DFT results

r2SCAN ΔSCF on r2SCAN+rVV10 geometries predicts that a surface C atom (bonded to 2 H and Si, and to C of the adsorbate; 1.5 Å below the adsorbate-free surface's top heavy atom) beside reacted CF2 (turned into CHF2 (with H from the slab, on C)) on non-crystalline SiO₂ carrying 4.1 Si-CH₃ terminations per nm² of surface (coverage 0.69 × 10¹⁴ cm⁻²) (remark: its lab check passed, but had no case like this; one small patch, and a learned potential made the glass; other products may be lower) has a core-level C 1s binding energy (from the vacuum level of the adsorbate-free surface, calibrated to one measured line) of 289.43 eV.